DD-r2SCANH with spin-orbit coupling run on Mg₃SnI₆Cl₂ in P3̄m1 finished: DD-r²SCANH Eg(min. direct) − Eg(fundamental) = 0.11 eV
DD-r2SCANH with spin-orbit coupling run on PbGeO₃ in R3̄ finished: DD-r²SCANH Eg(min. direct) − Eg(fundamental) = 0.44 eV
DD-r2SCANH with spin-orbit coupling run on CaCl2-type CaBr₂ in Pnnm finished: DD-r²SCANH Eg(min. direct) − Eg(fundamental) = 0.00 eV
DD-r2SCANH with spin-orbit coupling run on AgZn2InTe4 in I-42m finished: DD-r²SCANH Eg(min. direct) − Eg(fundamental) = 0.00 eV